{"compound": "Ag(111) [Fm-3m] on top of CaF2(111) [Fm-3m]", "method": "r²SCAN+rVV10", "remark": "this method failed a lab check: work of separation", "work of separation [J/m²]": 0.413}
{"compound": "Fddd Ag2SeO4(001) on Fd-3m Si(111)", "method": "r²SCAN+rVV10 with HSE06 band edges", "valence offset (film less substrate) [eV]": -1.21, "conduction offset (film less substrate) [eV]": -0.289}
{"compound": "GaAs(110) [F-43m]/RbLaS2(10-11) [R-3m]", "method": "r²SCAN+rVV10 with HSE06 band edges", "valence offset (film less substrate) [eV]": 1.45, "conduction offset (film less substrate) [eV]": -0.668}
{"compound": "SrGa2As2O7", "space_group": "Pnma", "method": "r²SCAN", "formation energy [eV/atom]": -2.00}
{"compound": "RuAl(110) on WC-ended W2C(110) (ζ-Fe2N structure)", "method": "r²SCAN+rVV10", "work of separation [J/m²]": 4.45, "work of adhesion (at most twice the metal's surface energy) [J/m²]": 4.45, "contact angle [degrees]": 49.7, "spacing [Å]": 1.46}
{"compound": "C2/m Al2O3(100) on F-43m CdS(110), fit 2", "method": "r²SCAN+rVV10 with HSE06 band edges", "valence offset (film less substrate) [eV]": -1.59, "conduction offset (film less substrate) [eV]": 2.94}
{"compound": "ScY gate electrode on a-ZrO2", "method": "r²SCAN", "remark": "a learned potential made the glass", "work function of the parted electrode [eV]": 3.09, "unrelaxed work of separation [J/m²]": 4.82}
{"compound": "Fd-3m Ge(100) on Fm-3m PbSe(100)", "method": "r²SCAN+rVV10", "work of separation [J/m²]": 0.776, "shortest distance across [Å]": 2.44, "interface dipole [eV]": 0.158}
{"compound": "ThOTe(001) [P4/nmm]/Ga2O3(100) [C2/m]", "method": "r²SCAN+rVV10 with HSE06 band edges", "valence offset (film less substrate) [eV]": 2.28, "conduction offset (film less substrate) [eV]": -1.35}
{"compound": "BaHBr(001) [P4/nmm] on top of Te(10-10) [P3121]", "method": "r²SCAN+rVV10", "work of separation [J/m²]": 0.228, "shortest distance across [Å]": 3.53, "interface dipole [eV]": 0.431}
{"compound": "Pt(110) [Fm-3m]/La2Zr2O7(110) [Fd-3m] Schottky contact", "method": "r²SCAN+rVV10 with HSE06 band edges", "remark": "this method failed a lab check: a barrier's change between two metals on one substrate", "electron barrier [eV]": 2.43, "hole barrier [eV]": 3.12}
{"compound": "InSe(0001) [P63/mmc] on top of Dy2O2Te(102) [I4/mmm]", "method": "r²SCAN+rVV10", "work of separation [J/m²]": 0.382, "shortest distance across [Å]": 3.27, "interface dipole [eV]": 0.468}
{"compound": "bilayer with CdCl2 on top of HfS2", "method": "r²SCAN+rVV10", "binding energy [meV/Å²]": 10.9, "spacing [Å]": 3.33, "interface dipole [eV]": -0.0617}
{"compound": "NbAs(001) [I41md] on top of Pd7Se4(010) [P21212]", "method": "r²SCAN+rVV10", "shortest distance across [Å]": 2.50}
{"compound": "P4mm PbTiO3(100) on P-4m2 InGaP2(100) [zincblende (110)]", "method": "r²SCAN+rVV10 with HSE06 band edges", "valence offset (film less substrate) [eV]": -1.14, "conduction offset (film less substrate) [eV]": -0.0634}
{"compound": "MoSeTe on WSSe", "method": "r²SCAN+rVV10 with HSE06 band edges", "electron barrier from the lower sheet into the upper [eV]": -0.109}